Q: What does hybrid DFT (HSE06) give for trigonal Ca$_{2}$SnTe$_{3}$ (space group P$\bar{3}$m1)?
A: The volume per atom is 32.7 Å³ per atom.

Q: What does rSCAN give for K6ZnCdH10 (space group I-42m) (-1% biaxial strain in the (001) plane)?
A: The calculated E$_{g}$ is 4.00 eV.

Task: estimate the LAK result for cubic ZrCuF$_{6}$.
Answer: net magnetization 0.12 μ_B/atom

Task: estimate the MACE-MPA-0 (machine-learned potential) result for orthorhombic Cr$_{5}$Ru$_{3}$ (space group Cmmm) (on the lattice of Cr5Fe3).
Answer: G$_{VRH}$ 73.98 GPa, isotropic Young's modulus in the Voigt–Reuss–Hill (VRH) scheme 206.1 GPa, ν (Hill average) 0.393, polycrystalline P-wave velocity 6.468 km s⁻¹, transverse acoustic velocity v$_{T}$ in polycrystalline form 2.713 km s⁻¹ and elastic Debye temperature θ$_{D}$ 403.2 K

Task: estimate the DFT (r2SCAN) result for tetragonal HfZrPt$_{2}$Pd$_{4}$ (space group P4/mmm) (+1.6% biaxial strain in the (110) plane, other dimensions held).
Answer: strain energy per atom 11.27 meV atom⁻¹ and mean in-plane stress σ$_{∥}$ (positive = tensile) 6.770 GPa

Q: What does GFN1-xTB (tight binding) give for tetragonal Pb$_{3}$CdSe$_{4}$ (space group I4/mmm) (at 4 GPa)?
A: The volume per atom is 24.6 Å³ per atom.

Q: What does DFT (r2SCAN) give for rhombohedral Sc$_{5}$AlGaN$_{7}$ (space group R3m) (-1.5% biaxial strain in the (0001) plane, other dimensions held)?
A: The average nearest-neighbour interatomic distance is 2.172 Å, the smallest first-neighbour distance of aluminum is 2.098 Å and the first-shell Al bond distance (max.) is 2.101 Å.

Task: estimate the r²SCAN+SOC result for beta-InSe (started as P63/mmc) (remark: doubtful: it includes the strain energy of another functional's geometry).
Answer: formation energy from the elements -0.68 eV/atom
Experimentally, InSe (phase not stated) has a formation enthalpy of -28.2 kcal/mol (298 K, combustion calorimetry).

Q: What does rVV10 give for rhombohedral Ta$_{4}$MoSSe$_{9}$ (space group R3m) (-1.2% biaxial strain in the (0001) plane)?
A: The volume per atom is 21.8 Å³ per atom.

Task: estimate the DFT (PBEsol) result for rhombohedral Ag$_{3}$GeF$_{7}$ (space group R3m).
Answer: effective mass of electrons 0.43 m_e

Task: estimate the vdW-DF2 result for double perovskite Sr$_{2}$FeNbO$_{6}$ (space group I4/m) (remark: not the ground state).
Answer: net magnetization 0.50 μ_B/atom

Q: What does PBE0-1/3 give for orthorhombic C$_{2}$N$_{2}$Te (space group Cmce)?
A: The calculated E$_{g}$ (direct) is 5.703 eV.

Task: estimate the HSE06+D3(BJ) result for hexagonal VW$_{3}$Se$_{6}$Te$_{2}$ (space group P$\bar{6}$m2).
Answer: largest atomic spin magnetic moment 1.263 Bohr magnetons

Q: What does SCAN+rVV10 give for cubic PdPt$_{3}$In$_{4}$ (space group Im$\bar{3}$m) (+1.5% uniaxial strain along [110])?
A: The calculated E$_{g}$ is 0.00 eV.

Q: What does hybrid DFT (HSE06) give for orthorhombic MgCd$_{5}$S$_{6}$ (space group C222)?
A: The volume per atom is 25.0 Å³ per atom.

Task: estimate the DFT (PBEsol) result for rhombohedral InGa$_{4}$N$_{2}$As$_{3}$ (space group R3m) (+2.4% uniaxial strain along [11-20], other dimensions held).
Answer: strain energy per atom 3.670 meV atom⁻¹ and uniaxial stress (tension positive) 2.461 GPa